First-principles data

## C [No. 227], strained along the (100) plane normal, no lateral cell relaxation
r2SCAN meta-GGA results
interatomic distance for the most elongated C–C neighbor pair under 0% tensile strain: 1.541 angstrom
interatomic distance for the most elongated C–C neighbor pair under 1.2% tensile strain: 1.547 angstrom
interatomic distance for the most elongated C–C neighbor pair under 3% tensile strain: 1.556 angstrom
interatomic distance for the most elongated C–C neighbor pair under 6% tensile strain: 1.572 angstrom
interatomic distance for the most elongated C–C neighbor pair under 9% tensile strain: 1.588 angstrom
interatomic distance for the most elongated C–C neighbor pair under 12% tensile strain: 1.605 angstrom